First-principles data

Calculations on the (0001) surface of CaAu3Zn3 (space group P63/m) (10.5 Å film) with r2SCAN (remark: doubtful) yield an electronic DOS in a window of about ±0.2 eV centered on the Fermi energy of 0.294 states/eV per atom. With PBEsol, we obtain for the (100) face of Ti-Al compound Ti$_4$Al (space group Imma) (6.6-Å-thick slab) an electronic DOS in a window of about ±0.2 eV centered on the Fermi energy of 1.655 states/eV per atom.